DFT results

Q: What does PBEsol give for an atomically thin sheet of SbAsN2?
A: The valence band maximum below the vacuum level is 4.93 eV.

Q: What does PBEsol give for Sr_{Th} in tetragonal ThTc2Si2 (I4/mmm, tetragonal) (+1.6% biaxial strain in the (001) plane (indexed on the ordered cell), 1 in 5)?
A: The density of electronic states g(E) within roughly 0.4 eV on either side of the Fermi level is 0.861 states/eV per atom.

Q: What does PBEsol give for neutral V_{Hg} in beta-HgS (cell size N_atoms = 32)?
A: The net spin magnetization integrated over the cell is 0.002 μ_B and the highest spin magnetic moment among all atomic sites is 0.000 μ_B.

Q: What does r²SCAN give for the tetragonal LiGaO2 (001) surface (I4_1/amd, tetragonal) (4.3 Å thick) (remark: doubtful: it includes the strain energy of another functional's geometry)?
A: The surface energy per unit area is 1.27 J m-2.

Q: What does PBE+D3(BJ) give for the monoclinic Al5GaSb6 (010) surface (Cm, monoclinic) (6.6 Å thick)?
A: The valence band maximum below the vacuum level is 4.70 eV.

Q: What does MACE-MPA-0 (machine-learned potential) give for the orthorhombic WMoN (110) surface (Imma, orthorhombic) (6.0 Å thick)?
A: The surface energy per unit area is 2.36 J m-2.

Task: estimate the PBEsol result for Hf_{Ta} in cubic Ta3Sn (Pm-3n, cubic) (Hf doping level: 4.17%).
Answer: a 5.272 Å, average of the 14 shortest interatomic distances from the doping site 3.085 Å and relative variation of the volume per atom 0.479 %

Task: estimate the PBE result for monoclinic Co2NiPtSi8 (P2/m, monoclinic).
Answer: atomic volume 13.8 Å^3/atom

Task: estimate the LDA result for the (110) surface of CuTe (Fm-3m) (5.7 Å film).
Answer: density of electronic states g(E) within roughly 0.2 eV on either side of the Fermi level 0.741 states/eV per atom

Q: What does MACE-MPA-0 (machine-learned potential) give for monoclinic MgZn5GaAl3O12 (Cm, monoclinic)?
A: The arithmetic mean of the Voigt and Reuss shear moduli is 52.07 GPa, the VRH-averaged elastic modulus E is 140.8 GPa, the highest zone-center phonon frequency of the computed cell is 741.3 cm^-1, the E_mix (ref. Zn6GaAl3O12 and Mg6GaAl3O12, both Cm) is -2.027 meV per atom, the Voigt-Reuss-Hill Poisson ratio ν_VRH is 0.352 and the aggregate compressional wave velocity VP is 6.951 km s⁻¹.

Task: estimate the r²SCAN result for a neutral H interstitial in Ti5MoIr6 (Pm) (24-atom cell).
Answer: density of electronic states g(E) within roughly 0.4 eV on either side of the Fermi level 0.572 states/eV per atom

Task: estimate the PBEsol result for Ga substituting for Ge in GeSiC2 (P-4m2) (1 in 8) (remark: doubtful: it includes the strain energy of another functional's geometry).
Answer: substitution energy E_sub 1.16 eV

Q: What does PBE+D3(BJ) give for monoclinic Sn5ZnO6 (Pm, monoclinic)?
A: The atomic volume is 17.5 Å^3/atom.

Task: estimate the r2SCAN+D3(BJ) result for the rhombohedral InGaPAs (11-20) surface (R3m, rhombohedral) (8.3 Å thick).
Answer: theoretical min. direct gap 1.680 eV

Q: What does LDA give for neutral O_{i} in hexagonal ZrTaB4 (P6/mmm, hexagonal) (24-atom cell, chemical potentials of the pure elements) (remark: doubtful: it includes the strain energy of another functional's geometry)?
A: The defect formation energy is 0.99 eV.

Task: estimate the PET-MAD-S 1.6 (machine-learned potential) result for I_{Se} (site 1 of 2) in monoclinic Ge4SSe2Te (Pm, monoclinic) (1 of 8 replaced) (remark: doubtful: it includes the strain energy of another functional's geometry).
Answer: substitution energy E_sub 0.51 eV

Task: estimate the PBE result for the (11-20) surface of NaNbO3 (R3c) (5.4 Å film).
Answer: valence band maximum below the vacuum level 5.51 eV

Task: estimate the revTPSS result for the orthorhombic CsCNS (100) surface (Pnma, orthorhombic) (11.9 Å thick).
Answer: theoretical bandgap energy 4.52 eV

Task: estimate the RPBE result for neutral Ti_{Hf} (8-fold site) in tetragonal Hf3TiO8 (I-42m, tetragonal) (24-atom cell, chemical potentials of the pure elements) (remark: doubtful: it includes the strain energy of another functional's geometry).
Answer: defect formation energy 1.98 eV

Q: What does PBE give for InGaSe2 (P2/m)?
A: The average distance from Se to its 6 nearest neighbors is 2.884 Å.

Task: estimate the HSE06 result for the tetragonal Cd2ZnTe3 (100) surface (I-4m2, tetragonal) (9.0 Å thick).
Answer: theoretical min. direct gap 2.348 eV

Task: estimate the GW (G0W0@PBE) result for tetragonal AlGaN2 (P4/mmm, tetragonal).
Answer: theoretical bandgap energy 2.39 eV

When Al2O3 (phase not stated) is measured, the mean surface energy is 0.905 J/m² (face).
Task: estimate the rigid-ion Morse (force field) result for the rhombohedral Al2O3 (11-20) surface (R3m, rhombohedral) (10.6 Å thick).
Answer: surface energy per unit area 2.47 J m-2

Task: estimate the RPBE result for the (11-20) surface of Pb2SnSe3 (P-3m1) (4.3 Å film).
Answer: EA 3.16 eV

Task: estimate the PBE result for the (010) surface of LiAsSe2 (Cc) (10.8 Å film) (remark: doubtful: it includes the strain energy of another functional's geometry).
Answer: surface energy per unit area 0.14 J m-2

Q: What does PET-OMat-S (machine-learned potential) give for neutral Y_{Al} in cubic Laves phase YAl2 (in the aluminum-rich limit, using a cell of 24 atoms)?
A: The defect formation energy is 3.60 eV.

Task: estimate the PBE+D3(BJ) result for Cu_{Mg} in parascandolaite (KMgF3) (Cu doping level: 25%).
Answer: net spin magnetization integrated over the cell 1 μ_B and highest spin magnetic moment among all atomic sites 0.764 μ_B

Task: estimate the rev-vdW-DF2 result for orthorhombic WMoO6 (Pmn2_1, orthorhombic).
Answer: average electron effective mass 0.76 mₑ

Q: What does WC give for the trigonal In3P2As (11-20) surface (P3m1, trigonal) (8.4 Å thick)?
A: The theoretical min. direct gap is 1.089 eV.

Task: estimate the PBE result for the orthorhombic BaSrBi (010) surface (Imm2, orthorhombic) (5.3 Å thick).
Answer: nearest-neighbor distance averaged over all atoms 3.451 Å, geometric slab thickness excluding atomic radii 5.105 Å and min. internuclear distance 3.340 Å

Q: What does PBEsol give for Cd_{In} in hcp In (Cd doping level: 2.78%)?
A: The density of electronic states g(E) within roughly 0.4 eV on either side of the Fermi level is 0.476 states/eV per atom.

Task: estimate the PBEsol result for neutral In_{Ga} (site 2 of 2) in orthorhombic InGa3Al2P6 (Pmm2, orthorhombic) (24-atom cell, chemical potentials of the pure elements).
Answer: defect formation energy 0.42 eV